First-principles data

B3 AlP, iron-for-aluminum substitution (Fe_Al), defect conc. 1E20/cm³, zero charge, 5 unpaired e⁻ / PBEsol (partly with r²SCAN force constants) + T-matrix and Boltzmann transport (remark: the same calculation in r2SCAN missed its lab check; leaves out scattering by the defect's spin or reorientation) / 200 K lattice thermal conductivity 80.6 W/m-K / 400 K lattice thermal conductivity 40.6 W/m-K / 600 K lattice thermal conductivity 27.2 W/m-K
B3 AlAs, tantalum-for-aluminum substitution (Ta_Al), defect charge +2, concentration 1e20 cm⁻³, carrier-phonon scattering not included / HSE06 (partly with r²SCAN force constants) + T-matrix and Boltzmann transport (remark: the same calculation in r2SCAN missed its lab check on dopants that give free carriers; the defect's scattering is probably a little low; from a small supercell, whose images affect the defect strongly) / 200 K lattice thermal conductivity 32.5 W/m-K / 400 K lattice thermal conductivity 20.8 W/m-K / 600 K lattice thermal conductivity 15.9 W/m-K
4H-SiC (P63mc), Sc on C's site, 4H polytype, hexagonal (h) C site, charge +3, 2 unpaired electrons, Sc relaxed off the site, like an interstitial beside a vacancy, no free-carrier scattering, 1e20 defects/cm³, averaged over directions / HSE06 (partly with r²SCAN force constants) + T-matrix and Boltzmann transport (remark: the same calculation in r2SCAN missed its lab check on dopants that give free carriers; the defect's scattering is probably a little low; leaves out scattering by the defect's spin or reorientation; from a small supercell, whose images affect the defect strongly) / 200 K lattice thermal conductivity 241 W/m-K / 400 K lattice thermal conductivity 111 W/m-K / 600 K lattice thermal conductivity 78.4 W/m-K
corundum (Al2O3), vanadium-for-aluminum substitution, charge state +2, free-carrier scattering neglected, defect concentration 1 × 10²⁰ cm⁻³, directionally averaged / PBEsol (partly with r²SCAN force constants) + T-matrix and Boltzmann transport (remark: the same calculation in r2SCAN missed its lab check on dopants that give free carriers; the defect's scattering is probably a little low) / 200 K lattice thermal conductivity 51.3 W/m-K / 400 K lattice thermal conductivity 21.8 W/m-K / 600 K lattice thermal conductivity 14.5 W/m-K
monoclinic HfO2 (P21/c, No. 14), phosphorus at an interstitial site (P_i), charge state +3, free-carrier scattering neglected, defect concentration 1 × 10²⁰ cm⁻³, directionally averaged / r²SCAN + T-matrix and Boltzmann transport (remark: this method missed its lab check on dopants that give free carriers; the defect's scattering is probably a little low; the host's anharmonic force constants fit less well than usual) / 200 K lattice thermal conductivity 13.8 W/m-K / 400 K lattice thermal conductivity 7.66 W/m-K / 600 K lattice thermal conductivity 5.51 W/m-K